Computed values

compound & system & theory & remark & result \\
\hline
clean 2×1-reconstructed Si(001) surface & band of the bend of SiH bonded to two Si and Sn (the higher in wavenumber of 2 such; one mode per cell) at the reacting site after the step SiH4(g) → SiH3* + H* (at the two atoms of one dimer (bare Si and bare Sn)), A_cell = 2.4 nm² & r²SCAN+rVV10 & not checked against measurements; this method's intensities are noisy on Si and Ge, and weak ones by twofold or more; the product may have lower forms & out-of-plane IR intensity per cell 0.2 km/mol \\
hydroxylated (101) face of α-cristobalite SiO2 with 4.9 OH nm⁻² present as single silanols & band of the O-H stretch of OH bonded to Hf (the highest in wavenumber of 3 such; one mode per cell) at the reacting site before the step Hf-O-H* + SiH3(NiPr2) → Hf-O-SiH3* + HNiPr2 (earlier: HfCl4 binds at O-H and loses Cl as HCl, then H2O replaces the grafted group's Cl with OH, releasing HCl (three times)), A_cell = 1.6 nm² & DFT (PBEsol) & not checked against measurements; rough, from few k-points & IR intensity per cell summed over both in-plane directions 76 km/mol \\